First-principles data

We ran GGA-PBEsol on Sr3Zn2P4 (space group C2/m) and found that its unit cell dimension a is 15.61 Å, its b is 4.150 Å, its c-axis lattice parameter is 6.675 Å, its D_calc is 4.308 g cm⁻³, its mean nearest-neighbour distance is 2.605 Å and its conventional unit cell angle β is 112.7 degrees.
When Fe5Pt4Co (space group P4/mmm, #123) is calculated with HSE, the mean atomic volume is 13.8 Å^3/atom.
When Sr2RuMnO6 (space group P4/mbm, #127) is calculated with r²SCAN, the largest atomic spin magnetic moment is 3.186 μB.
When SnZrS2Se2 (space group C2/m, #12) is calculated with r2SCAN+D3(BJ), the ΔHf is -1.06 eV per atom.
When CaCu2O3 (space group Pmmn) (+3% uniaxial strain along [100], other dimensions held) is calculated with HISS, the density of states N(E) averaged over approximately EF ± 0.4 eV is 0.197 states/eV per atom, the energy difference ΔE with respect to the unstrained lattice is 7.694 meV per atom and the uniaxial stress (+ tensile, − compressive) is 6.504 GPa.
When Ga4TaNb3O16 (space group C2) (-1.2% uniaxial strain along [001]) is calculated with GW (G₀W₀@r2SCAN), the calculated VBM–CBM gap is 5.00 eV.
When Ir5Ni (space group Amm2) (at 4 GPa) is calculated with r²SCAN, the unit cell dimension a is 4.351 Å, the b is 2.709 Å, the c-axis lattice parameter is 13.90 Å, the D_calc is 20.66 g cm⁻³, the mean nearest-neighbour distance is 2.638 Å and the shortest Ir–neighbor distance in the first coordination shell is 2.617 Å.
When BaLi4P2 (space group R-3m) is calculated with r²SCAN, the mh* (harmonic average over directions) is 0.531 m_e.